Calculated properties

Crystal, Symmetry, Theory, Remark, Energy of mixing from Ta4Nb3 and Ta4V3 in the R-3m structure [meV/atom]
monoclinic NbTa₄V₂, "P2₁/m, No. 11", r2SCAN, doubtful: it includes the strain energy of another functional's geometry, 10.10
monoclinic Nb₂Ta₄V, "P2₁/m, No. 11", r2SCAN, doubtful: it includes the strain energy of another functional's geometry, 15.69